The etch step (*Si)Si(OH)3 + H2O(g) → *SiH + Si(OH)4(g) (H2O breaking the last Si-Si back bond) on Si(111) with every top Si atom bearing a single H (1.15 nm² supercell) was studied in ωB97M-V//r²SCAN+rVV10 (remark: r2SCAN+rVV10 missed its lab check on barriers; the reference surface relaxed to a lower form), where its ΔE‡ relative to the adsorbed state equals 1.42 eV, its relative energy of the transition state, with the separated reactants as zero equals 0.95 eV and its E$_a$,rev (from the adsorbed products) equals 2.10 eV.
The etch step (*O)SiF3 + CH3F(g) → *OCH3 + SiF4(g) (CH3F breaking the last Si-O back bond; once the site has reacted with 2 HF) on α-cristobalite SiO2(101) with 4.9 single silanols per nm² (1.63 nm² cell) was studied in HSE06-D3(BJ)//r²SCAN+rVV10 with a CCSD(T) cluster correction (remark: r2SCAN+rVV10 missed its lab check on barriers; a higher saddle may lie on the way; the saddle covers only a later part of the step), where its intrinsic activation barrier (referenced to the adsorbed reactants) equals 2.85 eV and its transition-state energy minus the sum of the isolated reactant energies equals 2.51 eV.